First-principles data

orthorhombic Sc3AuGa3 (space group Imm2, #44) by DFT-r2SCAN -> total spin magnetic moment with spin-orbit coupling 0.61 μB per formula unit
monoclinic VS2Cl2 (space group C2/m, #12) by r²SCAN+rVV10 shifted to the HSE06 gap -> index of refraction at 589 nm for light polarized perpendicular to the ab-plane 2.42, refractive index nb at 589 nm 2.57, refractive index along the a axis at 589 nm 2.59
Ba3Ir2Ga4 (space group C2/m) by DFT-r2SCAN -> unscreened free-carrier plasma energy ħω_p 2.70 eV, smallest eigenvalue of the unscreened plasma frequency tensor 2.03 eV, first (lowest) plasmon energy 11.23 eV, opaque-surface solar absorptance α_sol 48 %, VLT (10 nm film) 34 %, hyperbolic window width 0.00 eV
monoclinic La6AsP2S3 (space group C2/m, #12) by r²SCAN+rVV10 -> elastic constant C46 -11.0 GPa
cubic Ba2ScRuO6 (space group Fm-3m, #225) by DFT-r2SCAN -> θCW -327 K
Al2SiO (space group I-42d) by DFT-r2SCAN -> reflectance at a wavelength of 450 nm 49 %, reflectance at a wavelength of 550 nm 48 %, reflectance at a wavelength of 633 nm 48 %, reflectance at a wavelength of 650 nm 47 %
monoclinic Na2CoO3 (space group C2/m, #12) by r²SCAN+U -> effective mass of electrons along the crystallographic b axis 1.7 m₀, effective mass mn* for electrons 8° away from [101] 2.2 m₀, effective mass mn* for electrons 3° away from [10−1] 6.8 m₀
tetragonal Li2TaNbO6 (space group P4mm, #99) by DFT-r2SCAN -> linear pressure coefficient of Eg -3.1 meV/GPa, calculated band gap volume deformation potential 0.41 eV, calculated derivative of the smallest direct gap with respect to ln V 0.18 eV, bulk modulus B 130 GPa
triclinic C17H12Cl2FeO (space group P-1, #2) by r²SCAN+rVV10 -> E_above_hull 263 meV/atom, E_coh 5.18 eV/atom, crystallographic density Dx 1.78 g/cm³
tetragonal Y2Co3CuGe4 (space group P-4m2, #115) by DFT-r2SCAN -> average Bader charge of Y 1.74 e, average Bader charge of Co -0.46 e, average Bader charge of Cu -0.25 e, average Bader charge of Ge -0.46 e
rhombohedral Cd3GeBr8 (space group R-3m, #166) by r²SCAN+rVV10 -> energy separation between the two highest valence bands 0.84 eV
monoclinic Mn3(PO4)2 (space group P2_1/c, #14) by r²SCAN+U -> incompressibility 90 GPa
tetragonal Ba2SrPt2 (space group P4/mbm, #127) by DFT-r2SCAN -> Ba 5d contribution to N(EF) in states per eV per Ba atom 0.31, Sr 4d contribution to N(EF) in states per eV per Sr atom 0.29, Pt 5d contribution to N(EF) in states per eV per Pt atom 0.060
tetragonal YbCr4Al8 (space group I4/mmm, #139) by DFT-r2SCAN -> average Bader volume of Yb 16.3 Å³, average Bader volume of Cr 16.7 Å³, average Bader volume of Al 16.0 Å³
triclinic CuZn3InS5 (space group P1, #1) by DFT-r2SCAN -> elastic constant C44 30.7 GPa, elastic constant C55 26.4 GPa, elastic constant C66 26.6 GPa, elastic constant C14 0.0 GPa, elastic constant C15 0.0 GPa, elastic constant C16 0.0 GPa
orthorhombic Cr5NiRh6 (space group Immm, #71) by DFT-r2SCAN -> electric field gradient Vzz at Ni 1.32 ×10²¹ V/m², asymmetry parameter of the electric field gradient at Ni 0.77, unsigned quadrupole coupling constant (QCC) of Ni 5.17 MHz, highest nuclear quadrupole resonance frequency of nickel 2.83 MHz
2H-AgAlO2 by DFT-r2SCAN -> energy separation between the two highest valence bands 0.00 eV
orthorhombic Ca3AlAs3 (space group Cmce, #64) by r²SCAN+rVV10 -> E_above_hull 27 meV/atom, E_coh 4.04 eV/atom, crystallographic density Dx 3.53 g/cm³
stannite-type Ag2FeSnS4 by DFT-r2SCAN -> net spin moment 0.0 μB per atom
monoclinic RhSi (space group P2_1/c, #14) by DFT-r2SCAN -> interband contribution to ε2 at 3 eV 17, interband contribution to ε2 at 5 eV 10
ZrAuSb2 (space group Amm2) by DFT-r2SCAN -> Zr 4d contribution to N(EF) in states per eV per Zr atom 0.89, Au 5d contribution to N(EF) in states per eV per Au atom 0.15, Sb 5s contribution to N(EF) in states per eV per Sb atom 0.031, Sb 5p contribution to N(EF) in states per eV per Sb atom 0.51
triclinic Pu(HSO4)2(SO4) (space group P-1, #2) by r²SCAN+U -> sulfur 3p occupation number per atom 1.2, occupied S 3p band center relative to the valence band maximum -6.42 eV, oxygen 2p occupation number per atom 4.8, occupied O 2p band center relative to the valence band maximum -3.12 eV
tetragonal SrTe3 (space group P-42_1m, #113) by r²SCAN+rVV10 -> linear pressure coefficient of Eg -42.2 meV/GPa, calculated band gap volume deformation potential 1.39 eV, bulk modulus B 33.0 GPa
rhombohedral SmSI (space group R-3m, #166) by r²SCAN+rVV10 -> Pugh's ratio B/G 2.34, longitudinal speed of sound 2.78 km s⁻¹, vt 1.45 km s⁻¹, average sound velocity 1.62 km s⁻¹, Debye temperature (ΘD) 151 K, lower limit of lattice thermal conductivity 0.31 W/m·K